Calculated properties

HSE06 hybrid DFT gives non-crystalline (SiO2)0.78(MgO)0.22 (remark: a learned potential made the glass) a calculated gap with tail states of 5.57 eV.

r2SCAN meta-GGA gives non-crystalline Mg0.5Si0.5O0.95N0.37 (remark: a learned potential made the glass) a calculated gap with tail states of 3.34 eV.

r2SCAN meta-GGA predicts that non-crystalline Si0.52Al0.3Y0.18O0.99N0.51 (remark: a learned potential made the glass) has a calculated gap with tail states of 3.38 eV.

HSE06 hybrid DFT gives non-crystalline La0.48Si0.47Ti0.05O1.51N0.17 (remark: a learned potential made the glass) a calculated gap with tail states of 4.48 eV.